Task: estimate the rVV10 result for C7H7NO2S4 (P2_1/c) (external pressure of 1 GPa).
Answer: theoretical bandgap 1.26 eV